VNiSi (space group F-43m), (110) surface plane, slab thickness = 3.8 Å by PBE -> largest atomic spin magnetic moment 1.217 μB
4H-elemental silver, (0001) surface plane, slab thickness = 7.0 Å by MACE-MPA-0 (machine-learned potential) -> specific surface energy 0.70 J/m^2 [observed: Ag (phase not stated): mean surface energy = 1.12 J/m² (at melting point)]
SrLi4CTe (space group R3m) by PET-OMAD-S (machine-learned potential) -> average volume per atom 17.4 Å^3/atom
ZrTaVSi6 (space group P2) by MACE-MPA-0 (machine-learned potential) -> bulk modulus B 188 GPa